Calculated properties

1. gaseous SiMe(OEt)3, name: triethoxy(methyl)silane: G0W0@ωB97X-D3(BJ)//ωB97X-D3(BJ) (remark: not checked against measurements) E<sub>B</sub> of occupied level 16 (numbered from the HOMO, degenerate levels grouped) 20.4 eV, E<sub>B</sub> of occupied level 17 (numbered from the HOMO, degenerate levels grouped) 20.8 eV, E<sub>B</sub> of occupied level 18 (numbered from the HOMO, degenerate levels grouped) 22.5 eV, E<sub>B</sub> of occupied level 19 (numbered from the HOMO, degenerate levels grouped) 24.1 eV, E<sub>B</sub> of occupied level 20 (numbered from the HOMO, degenerate levels grouped) 30.8 eV, E<sub>B</sub> of occupied level 21 (numbered from the HOMO, degenerate levels grouped) 31.5 eV
2. amorphous InGaZnO<sub>4</sub> cooled from the melt at 270 K/ps, Zn atom (bonded to 4 O and 1 H; to 4 O without the defect; 1.88 Å from the defect) at an O vacancy with one H 2.1 Å away (charge -1; as H on metal; the missing O was bonded to 1 Ga and 3 Zn; the metals nearest to the vacant site are Ga at 1.7 Å, Zn at 1.8 Å, Zn at 2.0 Å, Zn at 2.6 Å and Zn at 2.7 Å): LAK on r2SCAN geometries (remark: such values missed their lab check; a learned potential made the glass; it may ionize in a larger cell; metals trap two of the electrons, and in HSE06 such forms are almost never as stable as charge +1; includes a lasting rearrangement of the glass) ⁶⁷Zn quadrupolar coupling constant C_Q -21.6 MHz
3. elementary step SiIOCH(CH<sub>2</sub>N(CH<sub>3</sub>)<sub>2</sub>)(CH<sub>3</sub>)* → I* + SiOCH(CH<sub>2</sub>N(CH<sub>3</sub>)<sub>2</sub>)(CH<sub>3</sub>)* on Ni/Si-terminated NiSi(010), axis setting b < a < c: r2SCAN+rVV10//rev-vdW-DF2 (remark: not checked against measurements) reaction energy E<sub>rxn</sub>, non-interacting separate adsorbates -0.15 eV
4. polar o-HfO<sub>2</sub> with 12.5% of the cations replaced by Ti, (001) film at -2% biaxial strain, one quasi-random Hf28Ti4O64 cell, uniform polarization reversal with oxygen crossing the cation planes, through Pbcm: r2SCAN+rVV10 (remark: this method missed its lab check; real films switch at far lower fields) intrinsic coercive field from the maximum slope of the switching path, forward 15.5 MV/cm, intrinsic E<sub>c</sub> from the steepest slope of the path (backward) 15.1 MV/cm
5. HZO (Pc, #7), La atom occupying a Zr lattice site, net spin 1 μB at charge 0 and 0 μB at charge -1: DD-r2SCAN (remark: the same atoms are lower as another defect; such values missed their lab check) ħΩ (charge 0, 0/-1 configuration coordinate) 33 meV, Franck–Condon shift d<sub>FC</sub> in charge state -1, from the geometry of charge state 0 1.61 eV, HR factor, q = -1, starting at the q = 0 geometry 41, ħΩ (charge -1, 0/-1 configuration coordinate) 35 meV, PL FWHM (0 K, electron capture, initial charge 0) 0.66 eV
6. the reactant complex of the gas-phase ligand exchange RhCl3 + SiH(CH3)3 → RhHCl2 + SiCl(CH3)3, singlet: ωB97X-D3(BJ) Si-Cl internuclear distance for the bond formed in going from reactants to products 3.33 Å, bond order (Mayer) of the Si–Cl bond formed on going from reactants to products 0.00
7. baddeleyite-type hafnia, complex formed by a missing O atom and a Si atom occupying a Hf lattice site, on the O site with 3 Hf neighbours at a mean 2.08 Å, net spin 0 μB at charge -2 and 1 μB at charge -3, in a metastable form at charge -3: DD-r2SCAN (remark: it has rearranged away from the named sites; one charge is never the lowest (negative U)) mass-weighted lattice relaxation ΔQ between the -2 and -3 charge states 4.89 amu^½ Å, peak atomic displacement for the -2/-3 charge-state pair 0.36 Å
8. InP(110) surface without adsorbates, recoil ejection of P from the surface, kick 25° from the outward normal at a random open azimuth to the P atom, which has 3 P-In bonds to the surface and lies 0.01 Å below the highest atom, 1.47 nm² cell at 0 K: DFT (r2SCAN) mean d_P-In to the surface prior to the kick 2.53 Å, pre-recoil Bader charge Q<sub>B</sub> of the P that receives the kick -0.80 e, average net atomic charge (Bader) per In atom bonded to it before the recoil is applied 0.86 e
9. amorphous phase of WO<sub>3</sub>, reaction W-O + H2 → W-H + H-O of one molecule with one W-O bond, at one 1.83 Å bond picked as typical, with the attacked W bonded to 6 O, and the leaving O to 2 W at an angle of 112° to the bond: PBE0-D3(BJ) on r2SCAN+rVV10 geometries (remark: a learned potential made the glass; its cells are open ones, with large voids; reducing the cations instead may be far more favourable; the attacked bond doesn't fully break) calculated zone-centre energy gap of the cell at the reaction's saddle point 3.45 eV, calculated zone-center band gap of the reacted supercell 3.18 eV
10. (111)B-oriented InAs with a clean 2×2 surface, reaction Zn(CH3)2(g) → ZnCH3* + CH3* (dissociative adsorption) at two atoms of one trimer (bare As and bare As), 1.92 nm² cell: RPBE//r2SCAN+rVV10 (remark: not checked against measurements; other bonds change too) reaction energy with the separated reactants as the zero of energy, to the product 0.56 eV
11. amorphous Ru<sub>70</sub>Ta<sub>30</sub> with one added Ga atom, relaxed from the largest voids, mean over sites: RPBE on r2SCAN geometries (remark: not checked against measurements; a learned potential made the glass) E<sub>sol</sub> vs. bulk Ga -0.37 eV
12. SiH<sub>3</sub>SiH<sub>2</sub> on Si-terminated Mo<sub>3</sub>Si(110) with 5.9 I atoms per nm² preadsorbed, 1.35 nm² cell: optB88-vdW//rev-vdW-DF2 (remark: the same calculation in rev-vdW-DF2 missed its lab check on clean surfaces; an adsorbate has partly split) weakening of adsorption relative to the clean surface (positive if weaker) 1.80 eV
13. rock salt AlN with B on 4.17% of the cation sites and Gd on 4.17% of the cation sites, stress-free, one quasi-random Al44B2Gd2N48 cell: HSE06 on r2SCAN+rVV10 geometries (remark: this method missed its lab check; 4f levels left out) calculated electronic band gap (counting any defect levels) 4.58 eV
14. amorphous In-Ga-Zn-O (In:Ga:Zn = 2:1:2), Zn atom (bonded to 5 O at 1.95 to 2.46 Å), defect-free, quenched sample 7: HSE06 on r2SCAN geometries (remark: such values missed their lab check; a learned potential made the glass) ⁶⁷Zn quadrupolar coupling constant C_Q 22.5 MHz
15. single Rh interstitial in silicon-rich amorphous SiN:H with 13% H content, charge +1, mean over cells' lowest sites: DFT (r2SCAN) (remark: this method missed its lab check; the glass is a bond-switching model) minimum interatomic distance to Rh 1.62 Å
16. gallium(III) nitride, Pd atom occupying a Ga lattice site, neutral, 3 unpaired electrons, 1e20 defects/cm³, averaged over directions: r2SCAN + T-matrix and Boltzmann transport (remark: this method missed its lab check; leaves out scattering by the defect's spin or reorientation) lattice thermal conductivity at room temperature with defect scattering from the mass difference only 184 W/(m K), LTC at room temperature with the defect modelled solely by changes in interatomic force constants 149 W/(m K)